orthorhombic TiSi2 (titanium silicide) [Fddd], C54-type, b < a < c, compressive loading in the [100] direction, all other stress components zero by DFT-r2SCAN → Si–Si bond length (most elongated bond, 0% compressive strain) 2.519 angstrom, Si–Si bond length (most elongated bond, 0.8% compressive strain) 2.518 angstrom, Si–Si bond length (most elongated bond, 2% compressive strain) 2.518 angstrom, Si–Si bond length (most elongated bond, 4% compressive strain) 2.519 angstrom, Si–Si bond length (most elongated bond, 6% compressive strain) 2.519 angstrom, Si–Si bond length (most elongated bond, 8% compressive strain) 2.519 angstrom